Simulation summary

Calculations on a surface Co atom (bonded to H and 9 Co; level with the adsorbate-free surface's top heavy atom; one of 6 alike) beside reacted AsH3 (split into As (on Co) and 3 × H (on Co)) on bare Co(0001) slab (adsorbate coverage of 1.19 per nm²) with PBEsol ΔSCF on r2SCAN+rVV10 geometries (remark: its lab check passed, but had no case like this; its calibration, in a metal, may not carry over; other products may be lower; about the mean of a spin-split line) yield a binding energy of the Co 2p3/2 photoemission line (zero at the Fermi level, calibrated using one measured line) of 778.18 eV.